Computed values

We ran r²SCAN on Cs2MgSiS4 (space group I-42m) and found that its V/N is 28.6 Å^3/atom. When Nb3WMo6 (space group Amm2) is calculated with GGA-PBEsol (remark: doubtful: it relaxed to a cell whose proportions differ from the given one's by over 8%), the V/N is 15.9 Å^3/atom. When Hg2Zn2S3Se (space group R3m) is calculated with r²SCAN, the V/N is 23.5 Å^3/atom. When Ti<sub>3</sub>Ni<sub>3</sub>GeSi<sub>2</sub> (space group #189) is calculated with r²SCAN, the V/N is 13.2 Å^3/atom.